Calculated properties

Calculations on substitutional Pd on the Ta site 0.9 Å below the N-terminated ε-TaN(10-11) surface with rev-vdW-DF2 (remark: this method missed its lab check on pure metals; a host atom moved far off its site) yield an energy to replace one tantalum atom with palladium using the elemental solids as reservoirs of 2.05 eV and a segregation energy ΔE$_{seg}$ referenced to a like site 3.3 Å beneath the surface (negative values favour this site) of -1.56 eV.
Calculations on Ru-for-Si substitution at one site 5.4 Å below the Si-terminated C49-TiSi$_2$(021) surface (a < c < b setting) with BEEF-vdW on rescaled rev-vdW-DF2 geometries (remark: the same calculation in rev-vdW-DF2 missed its lab check on pure metals; the real surface would probably be partly covered by its own adatoms) yield an energy to replace one silicon atom with ruthenium using the elemental solids as reservoirs of 1.16 eV.